{"formula": "orthorhombic ZrAl", "sg": "Cmcm", "case": "missing Zr atom (VZr)", "xc": "PBEsol + dilute-defect thermodynamics with r²SCAN vibrations", "remark": "the same calculation in r2SCAN missed its lab check on diffusion in compounds", "log10 of the equilibrium concentration per lattice site at 400 °C (stoichiometric crystal)": -21.2, "log10 of the equilibrium concentration per lattice site at 400 °C (0.2 at.% excess Al)": -18.3, "log10 of the equilibrium concentration per lattice site at 400 °C (0.2 at.% excess Zr)": -24.1}
{"formula": "the Σ43 (335)[1-10] symmetric tilt grain boundary in fcc Al", "xc": "r2SCAN", "remark": "this method missed its lab check", "grain boundary energy [J/m²]": 0.563, "excess volume per area [Å]": 0.28}